First-principles data

Task: estimate the PET-MAD-S 1.6 (machine-learned potential) result for GeSiN2O [Cm] (+1% uniaxial strain along [100]).
Answer: cell volume per atom 12.8 A^3/atom